First-principles data

PBEsol ΔSCF on r2SCAN+rVV10 geometries run on bare monoclinic HfO2(001), surface Hf atom (bonded to 6 O, and to N of the adsorbate; 1.0 Å below the adsorbate-free surface's top heavy atom) beside intact adsorbed N2H4, coverage 0.95 per nm² (remark: its lab check passed, but had no case like this; the surface is metastable, as it has a lower form; its calibration, in a metal, may not carry over; less sure for a transition metal in a compound) finished: EB(Hf 4f7/2) (adsorbate-free surface E_vac = 0, calibrated to one experimental line) = 21.86 eV